DFT results

Crystal & Symmetry & Theory & Remark & Result \\
\hline
Zn2NaCsSb2 & P-3m1 & SevenNet-l3i5 (machine-learned potential) & - & elastic constant C44 8.41 GPa; Poisson's ratio (Hill average) 0.274; longitudinal speed of sound in a polycrystal 2.927 km/s; transverse speed of sound in a polycrystal 1.633 km/s; elastic Debye temperature 171.7 K \\
Sc2AuIn & P4/mmm & PET-MAD-S 1.6 (machine-learned potential) & - & elastic constant C44 45.53 GPa; Poisson's ratio (Hill average) 0.318; longitudinal speed of sound in a polycrystal 3.837 km/s; transverse speed of sound in a polycrystal 1.981 km/s; elastic Debye temperature 239.6 K \\
CdHgSSe & R3m & DFT-LDA & - & elastic constant C44 13.51 GPa; Poisson's ratio (Hill average) 0.376; longitudinal speed of sound in a polycrystal 3.486 km/s; transverse speed of sound in a polycrystal 1.554 km/s; elastic Debye temperature 175.9 K \\
PtMoTi2 & Fm-3m & r²SCAN & - & elastic constant C44 78.30 GPa; Poisson's ratio (Hill average) 0.300; longitudinal speed of sound in a polycrystal 5.676 km/s; transverse speed of sound in a polycrystal 3.035 km/s; elastic Debye temperature 406.1 K \\
AuRb2Cs3Sb2 & R-3m & SevenNet-0+D3(BJ) (machine-learned potential) & - & elastic constant C44 1.48 GPa; Poisson's ratio (Hill average) 0.367; longitudinal speed of sound in a polycrystal 1.915 km/s; transverse speed of sound in a polycrystal 0.878 km/s; elastic Debye temperature 84.69 K \\
HgMgS2 & P-4m2 & PET-OMAD-S (machine-learned potential) & - & elastic constant C44 23.93 GPa; Poisson's ratio (Hill average) 0.371; longitudinal speed of sound in a polycrystal 3.946 km/s; transverse speed of sound in a polycrystal 1.786 km/s; elastic Debye temperature 208.4 K \\
ZnRb2GeS4 & I-42m & PET-OMAD-S (machine-learned potential) & - & elastic constant C44 12.22 GPa; Poisson's ratio (Hill average) 0.255; longitudinal speed of sound in a polycrystal 3.604 km/s; transverse speed of sound in a polycrystal 2.066 km/s; elastic Debye temperature 235.8 K \\
Hg4SSeTe2 & P3m1 & PET-MAD-S 1.6 (machine-learned potential) & - & elastic constant C44 9.86 GPa; Poisson's ratio (Hill average) 0.374; longitudinal speed of sound in a polycrystal 2.742 km/s; transverse speed of sound in a polycrystal 1.231 km/s; elastic Debye temperature 130.7 K \\
CdGeTeO6 & P312 & MACE-MPA-0 (machine-learned potential) & - & elastic constant C44 35.44 GPa; Poisson's ratio (Hill average) 0.309; longitudinal speed of sound in a polycrystal 5.519 km/s; transverse speed of sound in a polycrystal 2.904 km/s; elastic Debye temperature 416.4 K \\
Hg4CdS3Te2 & R3m & PET-MAD-S 1.6 (machine-learned potential) & - & elastic constant C44 10.83 GPa; Poisson's ratio (Hill average) 0.360; longitudinal speed of sound in a polycrystal 2.997 km/s; transverse speed of sound in a polycrystal 1.402 km/s; elastic Debye temperature 151.9 K \\
Al2In3P4As & R3m & GFN1-xTB (tight binding) & - & elastic constant C44 21.37 GPa; Poisson's ratio (Hill average) 0.332; Vickers hardness (empirical estimate) 3.818 GPa; longitudinal speed of sound in a polycrystal 4.977 km/s; transverse speed of sound in a polycrystal 2.496 km/s; elastic Debye temperature 287.2 K \\
Nb3W4 & I4/mmm & PET-OMat-S (machine-learned potential) & - & elastic constant C44 59.02 GPa; Poisson's ratio (Hill average) 0.361; longitudinal speed of sound in a polycrystal 4.834 km/s; transverse speed of sound in a polycrystal 2.253 km/s; elastic Debye temperature 293.8 K \\
GaIn4P2Sb3 & R3m & SevenNet-l3i5+D3(BJ) (machine-learned potential) & - & elastic constant C44 13.96 GPa; Poisson's ratio (Hill average) 0.334; Vickers hardness (empirical estimate) 2.648 GPa; longitudinal speed of sound in a polycrystal 3.635 km/s; transverse speed of sound in a polycrystal 1.813 km/s; elastic Debye temperature 195.4 K \\
RbCuS & P63/mmc & PET-OMat-S (machine-learned potential) & - & elastic constant C44 16.84 GPa; Poisson's ratio (Hill average) 0.253; longitudinal speed of sound in a polycrystal 4.099 km/s; transverse speed of sound in a polycrystal 2.356 km/s; elastic Debye temperature 270.9 K \\
In3GaAlSb5 & R3m & PET-OMAD-S (machine-learned potential) & - & elastic constant C44 20.91 GPa; Poisson's ratio (Hill average) 0.281; Vickers hardness (empirical estimate) 3.580 GPa; longitudinal speed of sound in a polycrystal 3.796 km/s; transverse speed of sound in a polycrystal 2.094 km/s; elastic Debye temperature 218.3 K \\
Ca2NaAsO & P4/mmm & MACE-MPA-0+D3(BJ) (machine-learned potential) & - & elastic constant C44 35.00 GPa; Poisson's ratio (Hill average) 0.226; longitudinal speed of sound in a polycrystal 6.010 km/s; transverse speed of sound in a polycrystal 3.578 km/s; elastic Debye temperature 440.5 K \\
Ga5SbAs4 & I-4m2 & GFN1-xTB (tight binding) & - & elastic constant C44 32.77 GPa; Poisson's ratio (Hill average) 0.296; Vickers hardness (empirical estimate) 4.005 GPa; longitudinal speed of sound in a polycrystal 4.235 km/s; transverse speed of sound in a polycrystal 2.280 km/s; elastic Debye temperature 259.0 K \\
MoTiZr4N6 & P3m1 & SevenNet-0 (machine-learned potential) & - & elastic constant C44 101.0 GPa; Poisson's ratio (Hill average) 0.366; longitudinal speed of sound in a polycrystal 6.847 km/s; transverse speed of sound in a polycrystal 3.148 km/s; elastic Debye temperature 467.9 K \\
In3BP3Sb & P3m1 & PET-OMAD-S (machine-learned potential) & - & elastic constant C44 24.03 GPa; Poisson's ratio (Hill average) 0.379; Vickers hardness (empirical estimate) 2.443 GPa; longitudinal speed of sound in a polycrystal 4.069 km/s; transverse speed of sound in a polycrystal 1.797 km/s; elastic Debye temperature 210.5 K \\
Cd4MgS2Se3 & R3m & PET-OMat-S (machine-learned potential) & - & elastic constant C44 14.23 GPa; Poisson's ratio (Hill average) 0.347; longitudinal speed of sound in a polycrystal 3.865 km/s; transverse speed of sound in a polycrystal 1.869 km/s; elastic Debye temperature 206.7 K \\
Mo7Ta & P4/mmm & EAM (force field) & - & elastic constant C44 110.5 GPa; Poisson's ratio (Hill average) 0.304; longitudinal speed of sound in a polycrystal 6.093 km/s; transverse speed of sound in a polycrystal 3.235 km/s; elastic Debye temperature 428.4 K \\
YPdGa2Al4 & P4/mmm & MACE-MPA-0 (machine-learned potential) & - & elastic constant C44 48.74 GPa; Poisson's ratio (Hill average) 0.305; longitudinal speed of sound in a polycrystal 5.445 km/s; transverse speed of sound in a polycrystal 2.882 km/s; elastic Debye temperature 362.6 K \\
CuGa3P2Se2 & P-4m2 & MACE-MPA-0 (machine-learned potential) & - & elastic constant C44 40.28 GPa; Poisson's ratio (Hill average) 0.295; longitudinal speed of sound in a polycrystal 4.857 km/s; transverse speed of sound in a polycrystal 2.619 km/s; elastic Debye temperature 311.7 K \\
AlGa5Sb6 & R3 & MACE-MPA-0 (machine-learned potential) & - & elastic constant C44 23.16 GPa; Poisson's ratio (Hill average) 0.278; Vickers hardness (empirical estimate) 3.975 GPa; longitudinal speed of sound in a polycrystal 4.075 km/s; transverse speed of sound in a polycrystal 2.261 km/s; elastic Debye temperature 242.1 K \\
Pt3MgO8 & R-3m & rVV10 & - & elastic constant C44 9.75 GPa; Poisson's ratio (Hill average) 0.298 \\
NbCo2Cu & P4/mmm & SevenNet-0 (machine-learned potential) & doubtful: it relaxed to a cell whose proportions differ from the given one's by over 8% & elastic constant C44 38.03 GPa; Poisson's ratio (Hill average) 0.399; longitudinal speed of sound in a polycrystal 5.186 km/s; transverse speed of sound in a polycrystal 2.128 km/s; elastic Debye temperature 309.0 K \\
GeBiSe3 & P-31m & rVV10 & - & elastic constant C44 9.22 GPa; highest zone-centre vibration of the computed cell 295.9 cm⁻¹; Poisson's ratio (Hill average) 0.298 \\
Pb2FrF5 & I4/mmm & GGA-PBEsol & - & elastic constant C44 -4.87 GPa \\
BiRbK2F6 & R3 & SevenNet-l3i5 (machine-learned potential) & - & elastic constant C44 11.93 GPa; highest zone-centre vibration of the computed cell 419.4 cm⁻¹; energy of mixing from Rb3BiF6 and K3BiF6 in the R3 structure 2.129 meV/atom; Poisson's ratio (Hill average) 0.317; longitudinal speed of sound in a polycrystal 3.310 km/s; transverse speed of sound in a polycrystal 1.713 km/s \\
CuPtLaCa & P3m1 & PET-OMat-S (machine-learned potential) & - & elastic constant C44 20.27 GPa; Poisson's ratio (Hill average) 0.343; longitudinal speed of sound in a polycrystal 3.488 km/s; transverse speed of sound in a polycrystal 1.707 km/s; elastic Debye temperature 193.8 K \\
Zn2CdMg2O5 & R3m & PET-OMat-S (machine-learned potential) & - & elastic constant C44 35.67 GPa; Poisson's ratio (Hill average) 0.335; longitudinal speed of sound in a polycrystal 5.976 km/s; transverse speed of sound in a polycrystal 2.978 km/s; elastic Debye temperature 421.1 K \\
Na3TaSe4 & I-42m & HSE & - & elastic constant C44 5.91 GPa; highest zone-centre vibration of the computed cell 275.8 cm⁻¹; Poisson's ratio (Hill average) 0.379; longitudinal speed of sound in a polycrystal 2.743 km/s; transverse speed of sound in a polycrystal 1.210 km/s; elastic Debye temperature 127.3 K \\